DFT results

RbAu3Se2 [P-3m1] by r2SCAN+rVV10 → net magnetization 0.00 Bohr magnetons per atom
VSiAs [P4/nmm] by r²SCAN → net magnetization 0.00 Bohr magnetons per atom
Li3Be2I7 [C2] by r2SCAN+rVV10 → net magnetization 0.00 Bohr magnetons per atom
K2BaCr2O8 [R-3m] by r²SCAN → net magnetization 0.00 Bohr magnetons per atom
monoclinic ZnAs2 by HSE → net magnetization 0.00 Bohr magnetons per atom
NiPt3S4 [Cmmm] by r²SCAN → net magnetization 0.00 Bohr magnetons per atom
BePdH [P4/mmm] by r²SCAN → net magnetization 0.00 Bohr magnetons per atom
BaPbCl4 [P4/mmm] by r²SCAN → net magnetization 0.00 Bohr magnetons per atom
LiSe [P63/mmc] by r²SCAN → net magnetization 0.00 Bohr magnetons per atom
SrBaO2 [I41/amd] by HSE → net magnetization 0.00 Bohr magnetons per atom
Y2Ni2I [Cmcm] by r2SCAN+rVV10 (remark: the magnetic order is undecided) → net magnetization 0.00 Bohr magnetons per atom
CaI2O6 [P21] by r²SCAN → net magnetization 0.00 Bohr magnetons per atom